At the r2SCAN level, Zr-site Sc (ScZr) in ordered Hf0.5Zr0.5O2 (P2_1) (alloy with ordered site occupancies) shows a Bader charge on Sc for defect charge state q = +1 of 2.11 e and a Bader charge on Sc for defect charge state q = -1 of 2.14 e. According to r2SCAN, Ga-site Sc (ScGa) in cubic ordered Ga0.75Al0.25P (P-43m) (alloy with ordered site occupancies) has a Bader charge on Sc for defect charge state q = 0 of 1.73 e.